DFT results

TeO2 (space group C2) / GGA-PBEsol / εs 22; vs experimental value: TeO2 (P41212): static permittivity 23.4 (single crystal, 298 K)
GeSe2 (space group I-42d), +1.5% biaxial strain in the (110) plane / GGA-PBEsol / εs 12
aluminum monoxycarbide (space group No. 122) / GGA-PBEsol / εs 12
TaCa2RbO5 (space group No. 71) / r²SCAN / εs 21
ThCdF6 (space group No. 225) / r²SCAN+D3(BJ) / εs 6
Sr2Ca2SbBiO (space group I4mm), -1% uniaxial strain along [001] / GGA-PBEsol (remark: doubtful) / εs 21
SnIn2CaO6 (space group No. 146) / r²SCAN / εs 11
PdRb2SSe (space group No. 44) / r²SCAN+D3(BJ)-ATM / εs 8
Au3AgLi4O4 (space group No. 12) / r²SCAN / εs 14
Rb2Li2ThO4 (space group C2/m) / r²SCAN / εs 11
Sr2Sb2O5 (space group No. 12) / N12 / εs 17
ZnAl2O4 spinel (space group Fd-3m), -3% biaxial strain in the (110) plane, other dimensions held / r²SCAN / εs 8; vs experimental value: unstrained ZnAl2O4 (Fd-3m): static permittivity 8.5 (ceramic, at 12.3 GHz)